DFT results

Q: What does r²SCAN+rVV10 on rescaled rev-vdW-DF2 geometries give for Ir-for-Si substitution at one site 5.4 Å below the Si-terminated C49-TiSi2(021) surface (lattice parameters a < c < b) (remark: the same calculation in rev-vdW-DF2 missed its lab check on pure metals; the real surface would probably be partly covered by its own adatoms)?
A: The E_sub (Ir replacing Si, solid Ir and Si as references) is 0.89 eV.